Simulation summary

RPBE//rev-vdW-DF2 run on CH3CHCH2 adsorbed on Al-terminated NiAl(100) (remark: the same calculation in rev-vdW-DF2 missed its lab check) finished: adsorption energy (negative if bound) = -1.00 eV, formation energy (against CH4(g) and H2(g)) = 2.04 eV
rev-vdW-DF2 run on MoF5 on Mo(110) with 10.7 preadsorbed O atoms per nm², lateral cell area: 1.12 nm² (remark: this method missed its lab check on clean surfaces; the layer rearranges into a higher form than its reference, and a lower one may exist; an adsorbed state may be short-lived; it may split as it lands; the layer has a lower arrangement that the search missed) finished: adsorption energy (negative if bound) = -1.83 eV, change in adsorption energy from the clean surface (positive if weaker) = 2.17 eV
RPBE-D3//r2SCAN+rVV10 run on ClF3 on GaN(0001) with the top Ga atoms 75% OH- and 25% H2O-covered, molecularly adsorbed at 0.95 per nm² (remark: not checked against measurements; the slab has an unscreened polarization field; the surface is metastable, as it has a lower form; at best metastable, as a reacted form is lower in r2SCAN+rVV10) finished: adsorption energy (negative if bound) = -0.70 eV
rev-vdW-DF2 run on Ru(CO)4 adsorbed on Ru(0001) precovered with 3.9 CO per nm², 1.02 nm² cell (remark: this method missed its lab check on clean surfaces; a ligand is bound by another atom than usual; an adsorbed state may be short-lived) finished: adsorption energy (negative if bound) = -4.10 eV
r2SCAN+rVV10//rev-vdW-DF2 run on N2H4 adsorbed on Rh(111) precovered with 1.3 hfac per nm², 1.57 nm² cell, hfac: hexafluoroacetylacetonate (remark: the same calculation in rev-vdW-DF2 missed its lab check on clean surfaces; the slab's lower magnetic state isn't used) finished: adsorption energy (negative if bound) = -2.37 eV
r2SCAN+rVV10 run on Si2Cl6 adsorbate on Si(111) with a complete Si–Cl termination layer, molecularly adsorbed at 0.87 per nm² (remark: not checked against measurements) finished: adsorption energy (negative if bound) = -0.36 eV
rev-vdW-DF2 run on Ir(EtCp)(cod) adsorbed on Ir(211) precovered with 1.1 (EtCp) per nm², 1.82 nm² cell, cod: 1,5-cyclooctadiene (remark: this method missed its lab check on clean surfaces; the layer rearranges into a higher form than its reference, and a lower one may exist; an adsorbate's ring lies on the surface, and has nearly left its metal; the search may have missed a lower arrangement of the layer) finished: adsorption energy (negative if bound) = -3.69 eV, change in adsorption energy from the clean surface (positive if weaker) = 0.66 eV